Calculated properties

formula	symmetry	system	method	remark	top zone-centre optical mode [cm^-1]
CuIr3	Cmmm, No. 65	-	PET-MAD-S 1.6 (machine-learned potential)	without LO-TO splitting	214
Mg2ScPd2	C2/m, No. 12	uniaxial strain ε = +1.6% along [001]	PET-OMAD-S (machine-learned potential)	without LO-TO splitting	288
In2Bi2Se5	P-3m1, No. 164	(0001) in-plane biaxial strain of -4.5%	BEEF-vdW	without LO-TO splitting	179
HfTeH2	R3m	-	PET-OMAD-S (machine-learned potential)	without LO-TO splitting	1334